DFT results

crystal & space group & system & functional & remark & result \\
\hline
ZnInGaO4 & R3m & Co on Zn's site, ordered model, charge +1, 4 unpaired electrons & HSE06 hybrid DFT & its small supercell probably lowers the symmetry & on-site force constant of Co along the softest direction 12.7 eV/Å²; intermediate principal value of the onsite force-constant tensor Φii of the cobalt atom 13.7 eV/Å²; largest eigenvalue of the on-site force-constant matrix of Co 22.0 eV/Å² \\
step in which adsorbed CHCCHCHO and adsorbed O react to give adsorbed CHCCHCO and adsorbed OH on Rh(100) & - & - & rev-vdW-DF2 & this method missed its lab check & ETS − EIS, with the reactants adsorbed separately as the initial state 1.43 eV \\
Rh solute at the Cu(111)∥bcc-Ta(110) CSL interface & - & 1 solute per 0.78 nm², 14:10 surface unit cell match, twist angle 10.2°, Ta strain 3.1% and -2.7% & r2SCAN meta-GGA & not checked against measurements; an idealized interface, with no sites tried inside the Ta; the conductor would break within itself first & ΔE_seg^s, bulk Cu substitutional site → Cu fracture surface (negative if segregation is favored) 0.10 eV \\
hexagonal La2O3(0001) dosed from the pristine state to 3.3 adsorbed HF per nm² & - & 1.20 nm^2 surface supercell & r²SCAN+rVV10 & a rebuilt layer, which a real surface needn't reach & valence-band maximum (VBM) of the upper half-slab on the absolute vacuum scale -4.54 eV; conduction band edge of the slab's upper half on the absolute (vacuum) scale -1.05 eV \\
[Cu(C3H4N2)3]+ in water & - & trigonal planar, singlet, ligand bound by 3 ring N, protonated at ring N ×3; ligand, in any protonation state: imidazole & ωB97M-V/SMD//B3LYP-D4 with no outer waters & - & Wiberg bond order of the Cu–N(ring) bond 0.18 \\
substitutional Y on the Hf site with a paired O vacancy at the 180° domain boundary on the (100) plane in polar Pca2₁ HfO2 & - & reversed-tetragonal wall with registered polar layers, Q = +1, defect parts at (0, 0, 0) and (-0.25, -0.25, -0.25) in the non-polar parent's cell, O on a 3-fold site, one defect per 51 Å² of domain wall & LDA on r²SCAN+rVV10 geometries & not checked against measurements; the defect changes its form as the wall passes; uncorrected for its images' field, which can attract the wall & energy difference between the two domains (absolute value) 0.758 eV \\
low quartz (SiO2) & - & C-Al pair (CSi–AlSi), net spin moment: 2 μB for charge +1, 1 μB for charge 0 & DD-r²SCAN & the carrier changes its orbital on the way; such barriers missed their lab check, and real ones can be far lower & hole capture barrier from Marcus theory (initial charge state 0) 0.03 eV \\
adsorbed SiBr3 on Sc–Si-terminated ScSi(010) (lattice constants ordered c < a < b) & - & - & rev-vdW-DF2 & - & shortest interfacial Br–Sc bond, adsorbate Br to surface Sc 2.72 Å; shortest interfacial Si–Sc bond, adsorbate Si to surface Sc 2.69 Å; longest Br-Si bond length in the adsorbate 2.65 Å \\
SiCl4* → SiCl3* + Cl* on C-precovered, Si-terminated Mo3Si(110) (8.9 C/nm²) & - & cell cross-section 1.35 nm^2 & harmonic transition-state theory on r²SCAN+rVV10//rev-vdW-DF2 & the same calculation in rev-vdW-DF2 missed its lab check on clean surfaces' barriers; the surface itself rearranges; may include a further rebuilding of the surface; a lower path may have been missed & lg(k_fwd/s⁻¹) at 200 °C 5.6; lg(k_fwd/s⁻¹) at 300 °C 6.8; lg(k_fwd/s⁻¹) at 400 °C 7.6; log10 of the reactive sticking coefficient at 300 °C, neglecting site blocking by the layer -5.0 \\
orthorhombic Hf0.5Zr0.5O2 between W(001) electrodes with 6.0 more O per nm² & - & Zr atom (bonded to 6 O at 2.03 to 2.25 Å and 1 F at 2.09 Å; bonded to the added F; 3.2 Å into the orthorhombic Hf0.5Zr0.5O2 from the electrode's outer plane that the polarization points towards) at interstitial F (2.5 Å into the orthorhombic Hf0.5Zr0.5O2 from the electrode's outer plane that the polarization points towards) in a stack & LAK ΔSCF on r²SCAN geometries & atoms' shifts narrowly missed their lab check; one small model of the interface; the stack has a lower, rebuilt form; includes a wider rearrangement of the stack; a final state screened by an electron from the metal, up to 1 eV under the poorly screened one; the oxide's binding energies are probably too high & ΔBE (Zr 3d, Fermi-referenced solid minus vacuum-referenced ZrF4 gas) -9.02 eV \\
amorphous Ga-Zn oxide (Ga:Zn = 1:2) & - & Zn atom (bonded to 4 O; 3.36 Å from the defect) at interstitial H (charge -1; as H on metal; nearest metals Ga at 1.7 Å, Zn at 1.7 Å, Ga at 2.6 Å, Zn at 2.9 Å and Zn at 3.3 Å) & HSE06 on r²SCAN geometries & such values missed their lab check; a learned potential made the glass; usually not the lowest form at this charge & ⁶⁷Zn C_Q 15.4 MHz \\
GaN & - & P-Ca pair (PN–CaGa), charge 0, spin 1/2, about C3v symmetry, nucleus: Ca with 4 N at 2.18 to 2.58 Å and 1 P at 2.61 Å, part of the defect, 2.61 Å from the atom with the most spin & DD-PBE0 on HSE06 geometries & - & ⁴³Ca quadrupolar coupling constant CQ -7.31 MHz; Voronoi spin population of the atom 0.084 electrons \\